| formula | space group | case | theory | remark | surface energy [J/m^2] |
|---|---|---|---|---|---|
| Pb₅S₄Se | R3̄m | (112̄0)-oriented surface, 4.3 Å thick | PBE | - | 0.17 |
| Ta2TiC3 | P-3m1 | (10-10) surface, 5.4 Å film | PBE | - | 3.77 |
| PtCu4 | Immm | (001) surface, 19.7 Å film | MACE-MPA-0 (machine-learned potential) | - | 1.62 |
| Mg4SiGe | R-3m | (11-20) surface, 9.0 Å film | PBE | doubtful: it includes the strain energy of another functional's geometry | 0.77 |